* CaIrFeGe2 in I-4m2: PET-OMat-S (machine-learned potential) elastic modulus C44 52.89 GPa, ν_VRH 0.293, aggregate compressional wave velocity VP 4.591 km/s, speed of sound (shear waves, polycrystal) 2.484 km/s, elastic-constant Debye temperature TD 317.4 K
* Al2InPSb2 in P3m1, (11-20)-oriented surface, film thickness 6.4 Å: HSE average nearest-neighbor distance ⟨dNN⟩ 2.552 Å, geometric slab thickness excluding atomic radii 5.244 Å, minimum nearest-neighbour distance 2.360 Å
* TeV3 in Pm-3n, Se substituting for Te (Se_Te), substitution level 1/8: r2SCAN+SOC ΔE_sub -0.30 eV
* MoSi2-type Au2Al in I4/mmm, Mn substituting for Al, 1 in 9: HSE ΔE_sub -0.07 eV